Calculated properties

Co on N's site in free-standing monolayer h-BN
functional: dielectric-dependent range-separated hybrid r2SCAN
remark: the conduction band edge is a weakly bound state; such values missed their lab check
Ec − ε(+/0): 5.08 eV
Ec − ε(0/-): 1.67 eV

N_O defect in amorphous InGaZnO₄, O position, pre-defect bond distances (Å): 1.90 (Ga), 2.13 (Zn), 2.18 (In), 2.25 (In)
functional: HISS
remark: a learned potential made the glass; not checked against measurements, and a related check on crystals missed; a single hole may be bound too weakly; one site in one model
Ec − ε(+/0): 1.57 eV
Ec − ε(0/-): 1.33 eV
ε(+/0) − Ev: 1.92 eV
ε(0/-) − Ev: 2.17 eV

N on O's site in amorphous In-Zn oxide (In:Zn = 1:1), at an O site originally bonded to Zn at 1.95 Å, In at 2.05 Å, In at 2.11 Å
functional: r2SCAN
remark: a learned potential made the glass; not checked against measurements, and a related check on crystals missed; the RPA puts such levels lower in energy; one site in one model
Ec − ε(+/-): 0.13 eV

O-site N dopant in amorphous InGaZnO (In/Ga/Zn = 2/1/1), O site originally coordinated by three In atoms at 2.02, 2.06 and 2.12 Å
functional: HISS
remark: a learned potential made the glass; not checked against measurements, and a related check on crystals missed; one site in one model
Ec − ε(+/-): 0.86 eV
ε(+/-) − Ev: 2.18 eV

interstitial H in amorphous Ga-Zn oxide (Ga:Zn = 1:1), 162-atom sample no. 3
functional: DD-PBE0
remark: a learned potential made the glass; not checked against measurements
(+1/-1) transition level below the conduction band minimum (most stable site for each charge state, hydride only for charge -1): 0.46 eV
CTL (+1/-1) depth from the CBM, most stable site at each charge: 0.46 eV

an interstitial O2 molecule in amorphous In-Ga-Zn oxide (In:Ga:Zn = 3:2:1), at a site beside a void where it rests at charge 0 as a triplet O2 molecule, with O bonded to In at 2.50 Å, and O bonded to no metal
functional: r2SCAN
remark: a learned potential made the glass; not checked against measurements, and a related check on crystals missed; one site in one model
Ec − ε(0/2-): 0.58 eV
Ec − ε(0/-): 0.91 eV
Ec − ε(-/2-): 0.25 eV

F_O in amorphous In-Ga oxide (In:Ga = 1:5), O site originally coordinated by three Ga atoms at 1.84, 1.84 and 1.92 Å
functional: HSE06 (relaxed in HSE06)
remark: a learned potential made the glass; not checked against measurements; one site in one model
Ec − ε(+/-): -0.16 eV

O interstitial in an amorphous In-Ga mixed oxide (In:Ga = 3:1 by moles of metal), site forming a peroxide in charge state 0, one O bonded to Ga (1.95 Å) and In (2.22 Å), the other to Ga (1.93 Å) and In (2.33 Å)
functional: r2SCAN
remark: a learned potential made the glass; not checked against measurements, and a related check on crystals missed; the RPA puts such levels lower in energy; one site in one model
Ec − ε(0/2-): 0.42 eV